an added argon atom in amorphous TiSi (top of the lowest-barrier long-range migration path in one cell, titanium neighbors at 2.28, 2.30 and 2.79 Å) was studied in r²SCAN (remark: a learned potential made the glass; no mode is imaginary here, as the unstable one also moves the host), where its argon vibrational wavenumber in the fixed host (lowest of three modes) equals 162 cm^-1, its ν<sub>2</sub> of Ar (fixed host, ν<sub>1</sub> ≤ ν<sub>2</sub> ≤ ν<sub>3</sub>) equals 286 cm^-1 and its frequency of the highest of three localized Ar vibrations with the host held fixed equals 323 cm^-1.
an extra Ar atom in amorphous Ti37Al27C36 (in one cell, at the highest saddle of the easiest endless path, with nearby atoms Ti 2.30, C 2.48, Al 2.56, Ti 2.63 Å away) was studied in r²SCAN (remark: a learned potential made the glass; no mode is imaginary here, as the unstable one also moves the host), where its argon vibrational wavenumber in the fixed host (lowest of three modes) equals 144 cm^-1, its ν<sub>2</sub> of Ar (fixed host, ν<sub>1</sub> ≤ ν<sub>2</sub> ≤ ν<sub>3</sub>) equals 190 cm^-1 and its frequency of the highest of three localized Ar vibrations with the host held fixed equals 340 cm^-1.